Computed values

We ran MACE-MPA-0 (machine-learned potential) on a neutral nitrogen-on-carbon antisite (N_C) in Zr4CN3 (R-3m, #166) (32-atom cell, from the pure elements) and found that its defect formation energy is -1.7 eV. When a neutral selenium vacancy (V_Se) (site 2 of 3) in ordered GaTe0.25Se0.75 (P3m1, #156) (32-atom cell, from the pure elements) is calculated with r2SCAN+D3(BJ) (remark: doubtful), the defect formation energy is 3.5 eV. When substitutional arsenic on the sulfur site (As_S) in a sheet of TaS2 (under +1% of biaxial strain in its plane, 1 in 24) is calculated with DFT-PBE, the work function φ is 5.9 eV. We ran DFT-PBE on a (110)-oriented surface of NiFe2Ru (P4/mmm, #123) (8.4 Å film) and found that its work function φ is 4.7 eV. We ran HSE06@PBE on a (100)-oriented surface of HfO2 (P4_2/nmc, #137) (19.7 Å film) and found that its valence band maximum below the vacuum level is 7.0 eV. When substitutional bismuth on the tungsten site (Bi_W) (next to 2 Ta and 6 W) in ordered TaW1.5Mo0.5 (Cmm2, #35) (16.7% Bi) is calculated with RPBE, the DOS near EF (about ±0.4 eV) is 0.649 states/eV per atom. We ran DFT-PBE on a (10-10)-oriented surface of ordered Si0.5Ge0.5 (P6_3mc, #186) (10.2 Å film, hydrogen-capped) and found that its electron affinity χ is 3.7 eV. We ran HSEsol on a sheet of MnFeP2Te6 and found that its calculated bandgap energy is 0.0 eV.